First-principles data

formula, space group, case, method, E_form [eV]
Mo3S3Br, R-3, "neutral Vac_S, vs. pure elements, 28 atoms/cell", r²SCAN, 3.30